Simulation summary

Formula; Space group; Case; Functional; Result
Pt5Ag(110); P4/mmm; slab thickness = 5.9 Å; HSE06; WF 5.43 eV
Mg3HfNi8; Cm; neutral Ni-on-Mg antisite (next to 3 Hf, 1 Mg and 12 Ni), 36-atom simulation cell, with respect to the elemental phases; r2SCAN; E_f 0.63 eV